Computed values

1. SiF4* on the Ni-terminated δ-Ni2Si(100) surface (axes b < a < c): rev-vdW-DF2 (remark: this method missed its lab check on binding energies) harmonic free energy of adsorption at 10 Pa (200 °C) 0.82 eV, harmonic free energy of adsorption at 10 Pa (300 °C) 1.03 eV, harmonic free energy of adsorption at 10 Pa (400 °C) 1.23 eV